With transition-state theory on rev-vdW-DF2//r²SCAN+rVV10, we obtain for the ligand transfer F* + TiCl4 → Cl* + TiFCl3, which hands Cl to a top Hf atom (originally bonded to 6 F; already with 1 Cl in place of as many F) on (100) HfF4 (1.52 nm² cell) (remark: r2SCAN+rVV10 missed its lab check on barriers; a lower path may exist; the barrier may be largely the molecule's release from another site) a common logarithm of the reaction frequency per free site in s⁻¹ at 150 °C, gas supplied at 1 Torr of -6.1, a common logarithm of the reaction frequency per free site in s⁻¹ at 250 °C, gas supplied at 1 Torr of -4.8, a common logarithm of the reaction frequency per free site in s⁻¹ at 350 °C, gas supplied at 1 Torr of -3.9, a log10 of the surface reaction rate constant in s⁻¹ at 150 °C, from the adsorbed state of 1.2, a log10 of the surface reaction rate constant in s⁻¹ at 250 °C, from the adsorbed state of 3.5 and a log10 of the surface reaction rate constant in s⁻¹ at 350 °C, from the adsorbed state of 5.1.
With PBEsol on HSE06 geometries, we obtain for Hf on Al's site next to Mg on Al's site in wurtzite AlN (space group P63mc) (charge +1, spin 1/2, about Cs symmetry, nucleus: Hf with 5 N at 2.01 to 2.92 Å, part of the defect, 5.03 Å from the atom with the most spin) a Voronoi atomic spin population ρ of 0.002 electrons.
Calculations on the elementary step Si(CH3)3(OC(CH3)(CHC(CH3)(O)))* → Si(CH3)3* + acac* over Cu(111) (acac: acetylacetonate) with RPBE//rev-vdW-DF2 (remark: not checked against measurements) yield a reaction energy E_rxn, non-interacting separate adsorbates of 0.91 eV.
With RPBE//rev-vdW-DF2, we obtain for the reaction H2* + Cl* → HCl* + H* on Ni/Si-terminated NiSi(010) (axes b < a < c) an activation energy Ea (reference: reactants adsorbed separately) of 0.83 eV.
Calculations on (100) cleavage through a layer of substitutional Hf on Ti sites in TiN (space group Fm-3m) (2.79 Hf per nm² or 1 per 4 primitive cells of the plane, neutral cell, cut between atomic planes 2.12 Å apart, with Ti and N outermost on both sides) with r2SCAN yield a cleavage stress σ at an opening of 0.25 Å (unrelaxed) of 27.9 GPa, a cleavage stress σ at an opening of 0.38 Å (unrelaxed) of 30.2 GPa, a cleavage stress σ at an opening of 0.45 Å (unrelaxed) of 29.9 GPa, a cleavage stress σ at an opening of 0.65 Å (unrelaxed) of 25.7 GPa, a cleavage stress σ at an opening of 0.9 Å (unrelaxed) of 18.6 GPa and a cleavage stress σ at an opening of 1.4 Å (unrelaxed) of 7.44 GPa.
With RPBE//rev-vdW-DF2, we obtain for the reaction CH3CH2OH* → CH3CHOH* + H* on Ru(0001) precovered with 1.3 COD per nm² (1.59 nm² cell, cod: 1,5-cyclooctadiene) (remark: not checked against measurements) a reaction energy E_rxn, non-interacting separate adsorbates of 0.16 eV.
Calculations on polar orthorhombic (Pca21) Hf0.5Zr0.5O2 with Ti on 12.5% of the cation sites ((111) film at -2% biaxial strain, one quasi-random Hf14Zr14Ti4O64 cell) with r2SCAN (remark: not checked against measurements) yield a direction-averaged clamped-strain static permittivity of 26.2, a low-frequency dielectric constant along the growth direction at constant strain of 27.8, a mean high-frequency relative permittivity of 5.14, an εa at fixed strain (static, long axis) of 22.4, a static relative permittivity εr along the b axis at constant strain of 27.8 and a low-frequency dielectric constant along [001], the polar axis, at constant strain of 28.5.
Calculations on the splitting of adsorbed BH2N(C(CH3)(NCH3))(CH3) into surface-bound BH2 and N,N'-dimethylacetamidinate fragments on the (111) face of nickel (Me-amd: N,N'-dimethylacetamidinate) with r²SCAN+rVV10//rev-vdW-DF2 (remark: the same calculation in rev-vdW-DF2 missed its lab check; a lower, chelated state may have been missed) yield an activation barrier relative to the adsorbed reactant of 0.93 eV.
Calculations on an H atom (neighbours Zn at 1.66 Å (which has 3 O), Zn at 1.68 Å (3 O); nearest O at 2.70 and 2.72 Å) at an O vacancy holding two H (charge 0; as two H on metals; the missing O was bonded to 2 Ga and 1 Zn; nearest metals Ga at 1.8 Å, Zn at 2.0 Å, Ga at 2.8 Å, Zn at 3.2 Å and Zn at 3.3 Å) in amorphous ternary oxide containing gallium and zinc in a mole ratio of 1 to 5 with r2SCAN (remark: such values missed their lab check, which had only other elements; a learned potential made the glass; includes a lasting rearrangement of the glass) yield an electric quadrupole coupling constant C_Q of the ²H nucleus of 0.057 MHz and a quadrupolar asymmetry parameter ηQ of 0.50.
Calculations on interstitial H near the interface of GeO2 on Ge(110) (4.8 Å into the amorphous GeO2 from interface 2, bonded to 1 O at charge +1, bonded to 1 O at charge -1) with HISS (remark: one site in one model; the H stays a proton, with its electrons on the stack's own atoms; its depth differs with its charge; the same calculation in HSE06 missed its lab check) yield a U_eff = E(q+1) + E(q−1) − 2E(q) at q = 0 of -0.91 eV.
Calculations on a surface Rh atom (bonded to 9 Rh, and to Cl of the adsorbate; 0.1 Å above the adsorbate-free surface's top heavy atom; one of 7 alike) beside the adsorbed product of the step WCl4* → WCl3* + Cl* (earlier: WCl5 dissociates at its bond to Cl) on bare Rh(111) surface (coverage 1.01 per nm²) with r²SCAN ΔSCF on r²SCAN+rVV10 geometries (remark: its lab check passed, but had no case like this; the product may have lower forms) yield a BE(Rh 3d5/2) relative to the Fermi edge with single-line experimental calibration of 306.91 eV, a Rh 3d5/2 binding energy shift relative to the substrate peak of -0.31 eV, an initial-state Rh 3d5/2 chemical shift referenced to the substrate signal of -0.37 eV and a Rh 3d5/2 final-state shift vs. the substrate line of 0.06 eV.
Calculations on the reaction Ti(N(CH3)2)3(Cp)* → Ti(N(CH3)2)2(Cp)* + N(CH3)2* on Si-terminated C54-TiSi2(111) precovered with 17.6 Ti per nm² (1.82 nm² cell) with RPBE//rev-vdW-DF2 (remark: the surface itself rearranges) yield a transition-state level on the energy profile, with the gas-phase reactant as zero of -0.24 eV.
With ωB97X-D3(BJ), we obtain for the gas-phase ligand-exchange reaction MoHCl4 + AlH3 → MoH2Cl3 + AlH2Cl a ΔrS(298 K, 1 bar) of 27.7 J/(mol K) and a ΔZPE_rxn of 0.5 kJ mol⁻¹.
With ωB97M-V/SMD//B3LYP-D4 with 12 explicit outer waters and a learned potential's vibrations, we obtain for the aqueous conversion of [Ce(C3H2O4)(OH)(H2O)4]⁺ (pentagonal bipyramidal, singlet, ligand bound by 2 carboxyl O) to [Ce(C3H3O4)(OH)2(H2O)5]⁺ (square antiprismatic, singlet, ligand bound by 1 carboxyl O, protonated at carboxyl O) (balanced by liquid water; ligand, in any protonation state: malonate) (remark: not checked against measurements; unsure by about 10 kJ/mol) a standard Gibbs free energy change at 25 °C of 15.0 kJ mol⁻¹.
With HSE06, we obtain for H_i near the Si3N4/GaN(1-100) interface (2.2 Å into the GaN from interface 2, bonded to 1 N at charge +1, bonded to 3 Ga at charge -1) (remark: one site in one model; a metastable level; its rebonding leaves an atom further out short of a bond; the defect moves or rebonds away from this site; the H stays a proton, with its electrons on the stack's own atoms; this method missed its lab check) a Fermi level position above the GaN VBM where the stable charge state changes between 0 and -1 of 2.76 eV, a conduction band minimum of GaN minus the (0/-1) charge transition level of 0.45 eV, a trap energy ET − EV for the 0/-1 transition, with respect to the a-Si3N4 valence band of 1.77 eV and a (0/-1) charge transition level below the CBM of amorphous Si3N4 of 2.68 eV.
With harmonic transition-state theory on r²SCAN+rVV10//rev-vdW-DF2, we obtain for the reaction AlH3(N(CH3)3)* → AlH2(N(CH3)3)* + H* on Mo(110) precovered with 8.0 Cl per nm² (1.12 nm² cell) (remark: the same calculation in rev-vdW-DF2 missed its lab check on clean surfaces' barriers; the layer rearranges into a higher form than its reference, and a lower one may exist; it may split as it lands; the barrier may be too high, as the path starts above the reactants' lowest state; the saddle has no imaginary mode on a rigid slab; may be too fast, as any rise to the separated fragments isn't counted) a log10 of the rate constant of the forward reaction in s⁻¹ at 200 °C of 9.1, a log10 of the rate constant of the forward reaction in s⁻¹ at 300 °C of 9.8 and a log10 of the rate constant of the forward reaction in s⁻¹ at 400 °C of 10.2.
Calculations on gaseous Pd(OH)(dmap) (name: (1-dimethylamino-2-propoxo)(hydroxo)palladium) with B2GP-PLYP-D3(BJ)//ωB97X-D3(BJ) yield a singlet–triplet electronic energy gap (ET − ES) of 0.54 eV.
Calculations on an In atom (bonded to 5 O; to 6 O without the defect; 2.47 Å from the defect) at an O vacancy (charge 0; the missing O was bonded to 4 In; nearest metals In at 1.5 Å, In at 2.2 Å, In at 2.2 Å, In at 2.5 Å and In at 3.7 Å) in amorphous ternary oxide containing indium and gallium in a mole ratio of 3 to 1 with LAK on r²SCAN geometries (remark: such values missed their lab check, which had only other elements; a learned potential made the glass) yield a nuclear quadrupole interaction constant C_Q(¹¹⁵In) of 271 MHz.
With r²SCAN+rVV10, we obtain for wurtzite AlN with 16.7% In and 16.7% La on the cation sublattice (stress-free, one quasi-random Al32In8La8N48 cell, uniform polarization reversal through the layered hexagonal structure) (remark: not checked against measurements) a polarisation switching barrier of 327.8 meV per formula unit, an energy of the polarization-reversed state with respect to the starting state, for a fixed dopant arrangement of 0.1 meV per formula unit and a Psp (half the switching charge along c) of 117.4 μC cm⁻².
With r²SCAN-D4//ωB97X-D3(BJ), we obtain for the gas-phase adduct of Mo(CH2CHCHCH2)2 with H2O preceding oxidative addition to form MoH(CH2CHCHCH2)2(OH) (triplet) (remark: not checked against measurements) a H_rel (298 K, separated reactants as zero) of -28.1 kJ mol⁻¹.
With r²SCAN+rVV10, we obtain for the reaction O-H* + FeCp2 → O-Fe(C5H5)* + CpH (first ligand exchange) on hydroxylated monoclinic HfO2(-111) surface with terminal and bridging OH densities of 2.3 and 2.3 nm⁻², respectively (1.31 nm² cell) (remark: not checked against measurements) an adsorption energy before reaction, E(adsorbed) − E(separated) of -0.86 eV, a reaction energy from separated reactants to separated products of 0.79 eV and a reaction energy ΔE, separated reactants → separated products, at the most favorable site found of 0.68 eV.
With LAK on r²SCAN geometries, we obtain for an O atom (bonded to 2 In and 1 Ga; 2.45 Å from the defect) at an O vacancy holding two H (charge +2; as one H on metal and a hydroxyl; the missing O was bonded to 4 In; nearest metals In at 2.1 Å, In at 2.2 Å, In at 2.5 Å, In at 2.6 Å and Ga at 3.6 Å) in amorphous ternary oxide containing indium and gallium in a mole ratio of 2 to 1 (remark: such values missed their lab check; a learned potential made the glass) a ¹⁷O quadrupole coupling constant (C_Q) of 3.87 MHz.
Calculations on the gas-phase dissociation SbH2(NiPr2) → SbH2 + NiPr2 with CCSD(T)//ωB97X-D3(BJ) (remark: not checked against measurements) yield a BDE at 0 K of 1.99 eV.
With transition-state theory on PBEsol with r²SCAN+rVV10's prefactor, we obtain for a single Al adatom on Au(100) (remark: the same calculation in r2SCAN+rVV10 missed its lab check on barriers; the prefactor is assumed, and may be tenfold off) an exchange frequency per pathway with a surface atom at 25 °C of 2e+10 s⁻¹, an exchange frequency per pathway with a surface atom at 100 °C of 6.5e+10 s⁻¹ and an exchange frequency per pathway with a surface atom at 250 °C of 2.5e+11 s⁻¹.